Calculated properties

With PBEsol (partly with r2SCAN force constants) + T-matrix and Boltzmann transport, we obtain for Mo on C's site in 4H-SiC in P63mc (4H polytype, hexagonal (h) C site, neutral, Mo relaxed off the site, like an interstitial beside a vacancy, averaged over directions) (remark: the same calculation in r2SCAN missed its lab check; rough, as it's largely extrapolated to long waves; from a small supercell, whose images affect the defect strongly) a lattice thermal conductivity at 300 K for a defect concentration of 1 × 10²¹ cm⁻³ of 46.5 W/(m K). With HSE06 (partly with r2SCAN force constants) + T-matrix and Boltzmann transport, we obtain for Ge on the Al site (Ge_{Al}) in wurtzite AlN (direction-averaged, q = -1, n_def = 1e20 cm⁻³, carrier-phonon scattering not included) (remark: the same calculation in r2SCAN missed its lab check on dopants that give free carriers; the defect's scattering is probably a little low) a lattice thermal conductivity (T = 300 K, boundary mean free path Λ_b = 20 nm) of 26.6 W/(m K), a lattice thermal conductivity (T = 300 K, boundary mean free path Λ_b = 100 nm) of 50.5 W/(m K) and a lattice thermal conductivity (T = 300 K, boundary mean free path Λ_b = 1000 nm) of 71.9 W/(m K). Calculations on Sc on the Si site (Sc_{Si}) in β-Si3N4 in P63/m (direction-averaged, q = -1, n_def = 1e20 cm⁻³, carrier-phonon scattering not included) with PBEsol (partly with r2SCAN force constants) + T-matrix and Boltzmann transport (remark: the same calculation in r2SCAN missed its lab check on dopants that give free carriers; the defect's scattering is probably a little low; this method makes the pure crystal's conductivity far too high) yield a lattice thermal conductivity (T = 300 K, boundary mean free path Λ_b = 20 nm) of 15.9 W/(m K), a lattice thermal conductivity (T = 300 K, boundary mean free path Λ_b = 100 nm) of 28.2 W/(m K) and a lattice thermal conductivity (T = 300 K, boundary mean free path Λ_b = 1000 nm) of 45.0 W/(m K). Calculations on O on the As site (O_{As}) in cubic BAs (1×10²⁰ cm⁻³ defects in the +1 charge state, O displaced from the lattice site on relaxation, without phonon–carrier scattering) with HSE06 (partly with r2SCAN force constants) + T-matrix and Boltzmann transport (remark: the same calculation in r2SCAN missed its lab check on dopants that give free carriers; from a small supercell, whose images affect the defect strongly) yield a κ_lat at 300 K with the defects modeled as pure mass disorder of 247 W/(m K) and a lattice thermal conductivity at 300 K with defect scattering from force-constant changes only of 104 W/(m K). With r2SCAN + T-matrix and Boltzmann transport, we obtain for Li on Ga's site in zinc-blende GaAs in F-43m (charge -2, no free-carrier scattering, 1e20 defects/cm³) (remark: this method missed its lab check on dopants that give free carriers; the defect's scattering is probably a little low; the change in the bonds probably reaches beyond the atoms calculated) a lattice thermal conductivity at 300 K with defect scattering from force-constant changes only of 23.8 W/(m K). With r2SCAN + T-matrix and Boltzmann transport, we obtain for La on the Ge site (La_{Ge}) in zincblende Ge0.5Si0.5 (ordered approximant, charge state q = -1, La off-centering with interstitial–vacancy pair character, electron–phonon scattering not included) (remark: this method missed its lab check on dopants that give free carriers; the real, disordered material conducts heat much less well; rough, as an atom is too loosely held to be harmonic) a κ_lat(300 K) at a defect concentration of 1×10¹⁷ cm⁻³ of 125 W/(m K), a κ_L at 300 K with 1 × 10¹⁸ defects/cm³ of 107 W/(m K), a phonon contribution to the thermal conductivity at 300 K with 1 × 10¹⁹ defects per cm³ of 61.0 W/(m K) and a lattice thermal conductivity at 300 K for a defect concentration of 1 × 10²⁰ cm⁻³ of 21.2 W/(m K). With r2SCAN + T-matrix and Boltzmann transport, we obtain for Sb on the Zn site (Sb_{Zn}) in wurtzite ZnO in P63mc (N_defect = 1e20 cm^-3, charge state +1, free-carrier scattering omitted) (remark: this method missed its lab check on dopants that give free carriers; the defect's scattering is probably a little low) a 300 K lattice thermal conductivity k_⊥c of 21.1 W/(m K) and a lattice contribution to the thermal conductivity in the c direction at 300 K of 24.1 W/(m K). With HSE06 (partly with r2SCAN force constants) + T-matrix and Boltzmann transport, we obtain for a vacant O lattice site in α-Al2O3 (q = +2, without phonon-carrier scattering, orientational average) (remark: the same calculation in r2SCAN missed its lab check on dopants that give free carriers; the defect's scattering is probably a little low; a lower structure may have been missed; this charge state may not be the stable one) a κ_lat(300 K) at a defect concentration of 1×10¹⁷ cm⁻³ of 37.3 W/(m K), a κ_L at 300 K with 1 × 10¹⁸ defects/cm³ of 37.2 W/(m K), a phonon contribution to the thermal conductivity at 300 K with 1 × 10¹⁹ defects per cm³ of 36.5 W/(m K), a lattice thermal conductivity at 300 K for a defect concentration of 1 × 10²⁰ cm⁻³ of 31.1 W/(m K) and a lattice thermal conductivity at 300 K for a defect concentration of 1 × 10²¹ cm⁻³ of 17.0 W/(m K). Calculations on a vacant O lattice site in beta-Ga2O3 (1×10²⁰ cm⁻³ defects of charge +2 on threefold O sites shared by two Ga-centered tetrahedra, ignoring phonon scattering by free carriers, mean over all directions) with PBEsol (partly with r2SCAN force constants) + T-matrix and Boltzmann transport (remark: the same calculation in r2SCAN missed its lab check on dopants that give free carriers; the defect's scattering is probably a little low; a lower structure may have been missed; this charge state may not be the stable one) yield a lattice thermal conductivity (T = 300 K, boundary mean free path Λ_b = 20 nm) of 4.67 W/(m K), a lattice thermal conductivity (T = 300 K, boundary mean free path Λ_b = 100 nm) of 6.97 W/(m K) and a lattice thermal conductivity (T = 300 K, boundary mean free path Λ_b = 1000 nm) of 10.2 W/(m K). With HSE06 (partly with r2SCAN force constants) + T-matrix and Boltzmann transport, we obtain for Ti on Sn's site in rutile SnO2 in P42/mnm (neutral, 1e20 defects/cm³, averaged over directions) (remark: the same calculation in r2SCAN missed its lab check) a κ_lat at 300 K with the defects modeled as pure mass disorder of 42.7 W/(m K) and a lattice thermal conductivity at 300 K with defect scattering from force-constant changes only of 42.5 W/(m K). Calculations on Mg on the B site (Mg_{B}) in c-BN (charge state +1, 2 unpaired electrons, free-carrier scattering neglected, defect concentration 1 × 10²⁰ cm⁻³) with r2SCAN + T-matrix and Boltzmann transport (remark: this method missed its lab check on dopants that give free carriers; leaves out scattering by the defect's spin or reorientation; rough, as its spin state depends on the k-points; sensitive to a small gap between the defect's levels) yield a κ_lat at 300 K with the defects modeled as pure mass disorder of 575 W/(m K). With PBEsol (partly with r2SCAN force constants) + T-matrix and Boltzmann transport, we obtain for Sb on Zn's site in ZnInGaO4 in R3m (ordered model, charge +3, no free-carrier scattering, 1e20 defects/cm³, averaged over directions) (remark: the same calculation in r2SCAN missed its lab check on dopants that give free carriers; the defect's scattering is probably a little low; the real, disordered material conducts heat much less well) a lattice thermal conductivity at 300 K with defect scattering from force-constant changes only of 18.0 W/(m K). Calculations on an interstitial Na atom (Na_{i}) in cubic diamond (C) (N_defect = 1e20 cm^-3, charge state +1, free-carrier scattering omitted) with r2SCAN + T-matrix and Boltzmann transport (remark: this method missed its lab check on dopants that give free carriers) yield a lattice thermal conductivity (T = 300 K, boundary mean free path Λ_b = 20 nm) of 54.3 W/(m K), a lattice thermal conductivity (T = 300 K, boundary mean free path Λ_b = 100 nm) of 124 W/(m K) and a lattice thermal conductivity (T = 300 K, boundary mean free path Λ_b = 1000 nm) of 238 W/(m K). With r2SCAN + T-matrix and Boltzmann transport, we obtain for As on the Ga site (As_{Ga}) in wurtzite GaN in P63mc (direction-averaged, q = +2, n_def = 1e20 cm⁻³, carrier-phonon scattering not included) (remark: this method missed its lab check on dopants that give free carriers; the defect's scattering is probably a little low) a lattice thermal conductivity at 300 K with defect scattering from force-constant changes only of 175 W/(m K). Calculations on a substitutional Zr atom (Zr_{Si}) in diamond cubic Si in Fd-3m (charge q = 0, with off-site relaxation of Zr, n_def = 1×10²⁰ cm⁻³) with HSE06 (partly with r2SCAN force constants) + T-matrix and Boltzmann transport (remark: the same calculation in r2SCAN missed its lab check; from a small supercell, whose images affect the defect strongly) yield a κ_lat at 300 K with the defects modeled as pure mass disorder of 94.6 W/(m K) and a lattice thermal conductivity at 300 K with defect scattering from force-constant changes only of 81.9 W/(m K). Calculations on Si on the Hf site (Si_{Hf}) in monoclinic HfO2 (direction-averaged, q = -2, n_def = 1e20 cm⁻³, carrier-phonon scattering not included) with PBEsol (partly with r2SCAN force constants) + T-matrix and Boltzmann transport (remark: the same calculation in r2SCAN missed its lab check on dopants that give free carriers; the defect's scattering is probably a little low; the host's anharmonic force constants fit less well than usual) yield a lattice thermal conductivity at 300 K with defect scattering from force-constant changes only of 10.4 W/(m K). With PBEsol (partly with r2SCAN force constants) + T-matrix and Boltzmann transport, we obtain for As on the P site (As_{P}) in cubic InP in F-43m (neutral defects at 1e20 cm⁻³) (remark: the same calculation in r2SCAN missed its lab check) a lattice thermal conductivity (T = 300 K, boundary mean free path Λ_b = 20 nm) of 4.28 W/(m K), a lattice thermal conductivity (T = 300 K, boundary mean free path Λ_b = 100 nm) of 10.3 W/(m K) and a lattice thermal conductivity (T = 300 K, boundary mean free path Λ_b = 1000 nm) of 22.1 W/(m K). With r2SCAN + T-matrix and Boltzmann transport, we obtain for C on Ge's site in diamond-cubic Ge in Fd-3m (neutral) (remark: this method missed its lab check) a κ_lat(300 K) at a defect concentration of 1×10¹⁷ cm⁻³ of 60.4 W/(m K), a κ_L at 300 K with 1 × 10¹⁸ defects/cm³ of 60.1 W/(m K), a phonon contribution to the thermal conductivity at 300 K with 1 × 10¹⁹ defects per cm³ of 58.0 W/(m K), a lattice thermal conductivity at 300 K for a defect concentration of 1 × 10²⁰ cm⁻³ of 46.9 W/(m K) and a lattice thermal conductivity at 300 K for a defect concentration of 1 × 10²¹ cm⁻³ of 26.2 W/(m K). With HSE06 (partly with r2SCAN force constants) + T-matrix and Boltzmann transport, we obtain for F on the O site (F_{O}) in MgO in Fm-3m (N_defect = 1e20 cm^-3, charge state +1, free-carrier scattering omitted) (remark: the same calculation in r2SCAN missed its lab check on dopants that give free carriers; the defect's scattering is probably a little low) a lattice thermal conductivity at 300 K with defect scattering from force-constant changes only of 50.2 W/(m K). Calculations on vanadium on the In site in bixbyite In2O3 (C2 site of the In sublattice, net charge +2, 1x10^20 defects per cm^3, ignoring scattering by free electrons and holes) with HSE06 (partly with r2SCAN force constants) + T-matrix and Boltzmann transport (remark: the same calculation in r2SCAN missed its lab check on dopants that give free carriers; the defect's scattering is probably a little low) yield a lattice thermal conductivity at 300 K with defect scattering from force-constant changes only of 10.3 W/(m K). Calculations on Sn on the In site (Sn_{In}) in ZB InAs (charge state +1, free-carrier scattering neglected) with PBEsol (partly with r2SCAN force constants) + T-matrix and Boltzmann transport (remark: the same calculation in r2SCAN missed its lab check on dopants that give free carriers; the defect's scattering is probably a little low; the host's gap nearly or wholly closes in this functional) yield a κ_lat(300 K) at a defect concentration of 1×10¹⁷ cm⁻³ of 20.8 W/(m K), a κ_L at 300 K with 1 × 10¹⁸ defects/cm³ of 20.8 W/(m K), a phonon contribution to the thermal conductivity at 300 K with 1 × 10¹⁹ defects per cm³ of 20.6 W/(m K), a lattice thermal conductivity at 300 K for a defect concentration of 1 × 10²⁰ cm⁻³ of 18.9 W/(m K) and a lattice thermal conductivity at 300 K for a defect concentration of 1 × 10²¹ cm⁻³ of 13.7 W/(m K).